Computed values

formula; symmetry; functional; DOS at EF with SOC [per eV per atom]
CuLa2Ni3Sb4; P-4m2; DFT-r2SCAN; 0.32